Formula & Symmetry & Case & Functional & E_surf [J/m^2] \\
\hline
thorium(IV) nitride & #166 & (0001)-oriented surface & DFT-r2SCAN & 1.10 \\
intermetallic ScNi₄In & #216 & (3 3 1)-oriented surface, NM calculation & r²SCAN+rVV10 & 2.26 \\
Ce₃GeO₈ & #121 & (1 0 0)-oriented surface & DFT-r2SCAN & 1.08 \\
TiGeO4 & I41md & (110) surface & DFT-r2SCAN & 0.96 \\